Simulation summary

amorphous InGaZnO4, Zn atom (neighbours O at 1.94, 1.96 and 2.01 Å; H at 1.62 Å; nearest metal Zn at 2.99 Å; 1.62 Å from the defect) at interstitial H (charge -1; as H on metal; nearest metals Zn at 1.6 Å, Zn at 1.8 Å, Ga at 2.6 Å, Zn at 2.7 Å and In at 3.2 Å) / LAK on r2SCAN geometries (remark: such values missed their lab check; a learned potential made the glass; usually not the lowest form at this charge) / quadrupole coupling C_Q of ⁶⁷Zn 19.8 MHz / field-gradient asymmetry η 0.52